First-principles data

r2SCAN ΔSCF on r2SCAN+rVV10 geometries gives a C atom (in C4H10AlO; bonded to 3 H and C; 1.4 Å above the adsorbate-free surface's top heavy atom) of the adsorbed product of the step O-H* + AlMe2(OiPr) → O-AlMe(OiPr)* + CH4 on α-Al2O3(0001) chlorinated to 5.1 terminal Cl and 5.1 bridging OH per nm² (surface coverage 0.73 nm⁻²) (remark: not checked against measurements; the product may have lower forms) a core-level C 1s binding-energy shift (relative to C bonded to 3 H and C in gaseous AlMe2(OiPr)) of 0.53 eV, an initial-state part of the C 1s shift (relative to C bonded to 3 H and C in gaseous AlMe2(OiPr)) of 1.46 eV and a final-state (screening) part of the C 1s shift (relative to C bonded to 3 H and C in gaseous AlMe2(OiPr)) of -0.93 eV.
r2SCAN ΔSCF on r2SCAN+rVV10 geometries gives a C atom (in a molecule with no bond to the surface; bonded to 2 H, N and C; one of 4 alike) of intact adsorbed SiH2(NEt2)2 on β-Si3N4 (0001) facet functionalized with NH2 at 6.0/nm² and NH at 6.0/nm² (surface coverage 0.67 nm⁻²) (remark: not checked against measurements) a core-level C 1s binding-energy shift (relative to C bonded to 2 H, N and C in gaseous SiH2(NEt2)2) of -1.12 eV, an initial-state part of the C 1s shift (relative to C bonded to 2 H, N and C in gaseous SiH2(NEt2)2) of -0.14 eV and a final-state (screening) part of the C 1s shift (relative to C bonded to 2 H, N and C in gaseous SiH2(NEt2)2) of -0.98 eV.